Calculated properties

hydrogen loss from adsorbed SiH4 (SiH4* → SiH3* + H*) on the Si-terminated C54-TiSi2(111) slab carrying 4.4 preadsorbed CH3CH(CH3)O/nm², A = 1.36 nm² by harmonic transition-state theory on r²SCAN+rVV10//rev-vdW-DF2 (remark: the same calculation in rev-vdW-DF2 missed its lab check on clean surfaces' barriers; the surface itself rearranges; the layer rearranges into a lower form than its reference; an adsorbed state may be short-lived; it may split as it lands; the layer has a lower arrangement that the search missed; counts from the reactant's rearranged layer; the top may be too high, as its layer is in a higher form than the reactant's; the search may have missed a lower arrangement of the layer) → 200 °C forward rate constant, log10(k/s⁻¹) 3.3, 300 °C forward rate constant, log10(k/s⁻¹) 4.4, 400 °C forward rate constant, log10(k/s⁻¹) 5.2
gaseous Cu(acac)(PH3), name: (acetylacetonato)(phosphine)copper by binary-encounter-Bethe (BEB) theory on Hartree-Fock orbitals with an ωB97M-V threshold (remark: not checked against measurements; its ionization threshold is unsure; Hartree-Fock's electronic state may differ from DFT's) → peak value of the total electron ionisation cross-section Q_ion 20.5 Å², electron energy at which the ionization cross section peaks 88 eV
Ni2Si [Pnma], P on Ni's site, the 4c Ni site whose nearest neighbor is Si at 2.29 Å by DFT (PBEsol) (remark: not checked against measurements) → defect formation energy relative to the lowest-energy P site at the Ni-rich limit where a native defect becomes spontaneous 3.89 eV, defect formation energy relative to the lowest-energy P site at the Si-rich limit where a native defect becomes spontaneous 0.62 eV, relative formation energy of P (most stable site = 0) at chemical potentials midway between the two limits 2.26 eV
BPSG oxide with atomic ratios B/Si = 3/14 and P/Si = 2/14 (simulation cell Si28B6P4O75), reaction B-O + HF → B-F + H-O of one molecule with one B-O bond, one bond selected for low product energy, r = 1.35 Å, CN(attacked B) = 3 O, CN(leaving O) = 1 B + 1 Si, angle at the leaving atom 134° by transition-state theory on r²SCAN+rVV10 (remark: not checked against measurements; the glass is a bond-switching model; the attacked bond doesn't fully break; no tunnelling or back reaction) → log10 of the pre-exponential factor in s⁻¹ at 900 °C, including the zero-point contribution 12.5
bare (10-10) surface of AlN, etch step F2(g) → F (on 1 Al) + F (on 1 N) (F2 breaking its F-F bond), in-plane cell area of 0.93 nm² by r²SCAN+rVV10 (remark: charges from the smooth valence density) → Bader charge summed over all atoms from the incoming gas in the adsorbed-product configuration -1.29 e
B1 MgO with 1 substitutional Be on the Mg sublattice per 16-formula-unit supercell, (111) film at -1% biaxial strain, space group Cm, pseudocubic axes a ≤ b ≤ c by DFT (PBEsol) (remark: the same calculation in r2SCAN+rVV10 missed its lab check; r2SCAN+rVV10 missed a lab check of how strain shifts anatase's soft mode) → wavenumber of the soft transverse optical phonon polarised along a 383 cm^-1, soft-mode frequency (E ∥ b) 383 cm^-1, wavenumber of the soft transverse optical phonon polarised along c 357 cm^-1, fractional soft-mode contribution to ε_ion along a 0.11, fraction of the b-axis ionic permittivity due to the soft mode 0.11, c-axis soft-mode contribution normalized to the c-axis ionic dielectric constant 0.12
one Cr atom on a free-standing 1H-MoSe2 sheet with an O impurity on one Se site of the upper surface, landing site when arriving from above by r²SCAN+rVV10 → Cr Bader charge 0.70 e, Hirshfeld-partitioned spin magnetization on Cr 4.70 μB, total magnetic moment 6 μB, d_min(Cr–O) 2.05 Å, d_min(Cr–Se) 2.66 Å, d_min(Cr–Mo) 2.98 Å
aqueous cleavage of the Ge-H bond of GeH(GeH3)2-H (a cluster model of germanium) by water (helped by HF), explicit solvation by 3 extra waters, 1 molar etchant, direct channel, not via an adduct by ωB97M-V/SMD//B3LYP-D4 (remark: this method missed its lab check) → G(reactant complex) − G(separated reactants) at 25 °C 25.6 kJ/mol, Gibbs energy of activation Δ‡G from separated reactants (germanium–oxygen bond formation, germanium–hydrogen bond cleavage and hydrogen transfer, T = 25 °C) 152.4 kJ/mol, free energy of the product complex with respect to the isolated reactants at 25 °C 21.4 kJ/mol